Task: estimate the PBEsol result for SnWO5 in Pmn21 (on the lattice of TiWO5).
Answer: calculated minimum direct band gap 1.113 eV

Task: estimate the GW (G0W0 from PBE) result for tetragonal calcium titanium trioxide (CaTiO3) in P4mm (fixed PbTiO3 cell).
Answer: calculated minimum direct band gap 4.689 eV
As measured, unstrained CaTiO3 (orthorhombic perovskite, Pnma) has a smallest direct gap of 3.5 eV (Gamma-Gamma, approximate).

Q: What does PBE0@PBE give for trigonal LaLuAl2O6 in P-3m1 (under an applied pressure of 6 GPa)?
A: The calculated minimum direct band gap is 6.477 eV.

Task: estimate the WC result for tetragonal Li2LuCl5 in I4/m.
Answer: calculated minimum direct band gap 4.547 eV